Formula  Symmetry  Case  measured  Theory  Result
SmNi10Si2  P4/nmm  -  -  DFT (PBE)  unit-cell edge length a 8.201 Å; c 4.677 Å
BaNi2GeAs  C2/m  -  -  DFT (PBEsol)  unit-cell edge length a 12.03 Å; b lattice parameter 4.148 Å; c 8.484 Å; ρ 6.826 g/cc; average nearest-neighbour interatomic distance 2.516 Å; conventional-cell β 112.4 degrees
TiSn3S5Se3  P3m1  +2.4% strain applied along the [1-100] axis  -  PBE+D3(BJ)  unit-cell edge length a 3.718 Å; c 23.29 Å; ρ 4.841 g/cc; smallest first-neighbour distance of tin 2.575 Å; longest Sn bond length in the first coordination shell 2.701 Å; average lateral strain -0.611 %
Li2Mn5Si4O14  P1  -  -  PBE+U  unit-cell edge length a 5.550 Å; b lattice parameter 7.611 Å; c 8.017 Å
ordered W0.875Mo0.125  C2/m  +2.4% isotropic strain within the (001) plane  -  DFT (r2SCAN)  unit-cell edge length a 5.614 Å; b lattice parameter 9.172 Å; c 5.408 Å; ρ 17.57 g/cc; average nearest-neighbour interatomic distance 2.703 Å; smallest first-neighbour distance of tungsten 2.702 Å
LiGaS2  P-3m1  -3% isotropic strain within the (0001) plane  unstrained LiGaS2 (Pna21): density 2.94 g/cm³ (calculated X-ray density)  DFT (PBEsol)  unit-cell edge length a 3.410 Å; c 6.099 Å; ρ 3.807 g/cc; average nearest-neighbour interatomic distance 2.456 Å; smallest first-neighbour distance of sulfur 2.420 Å; longest S bond length in the first coordination shell 2.563 Å
ordered Mg0.5Zn0.5O  R3m  at 4 gigapascals  -  DFT (PBEsol)  unit-cell edge length a 3.205 Å; c 15.55 Å; ρ 4.382 g/cc; average nearest-neighbour interatomic distance 1.951 Å; smallest first-neighbour distance of magnesium 1.946 Å; longest Mg bond length in the first coordination shell 1.957 Å
Mg2Mn2As  Fmm2  -  -  DFT (PBE)  unit-cell edge length a 6.852 Å; b lattice parameter 8.442 Å; c 6.226 Å